DFT results

LDA gives Zn2GaPN4 [I-4, #82] ((001)-plane biaxial strain: +3%) a volume of 10.6 Å³/atom.